Calculated properties

HfO2(001) (monoclinic, aminated, 3.8 bridging NH2 + 3.8 bridging OH per nm²), surface Hf atom (bonded to 5 O and N, and to N of the adsorbate; 1.1 Å below the adsorbate-free surface's top heavy atom) beside intact adsorbed Hf(NMe2)4, 0.95 nm⁻² coverage by PBEsol ΔSCF on r2SCAN+rVV10 geometries (remark: its lab check passed, but had no case like this; the surface is metastable, as it has a lower form; at best metastable, as a reacted form is lower; less sure, as electrons probably drifted into a level that the hole pulls down; less sure for a transition metal in a compound) -> core-level Hf 4f7/2 binding-energy shift (relative to the substrate's own line) -0.11 eV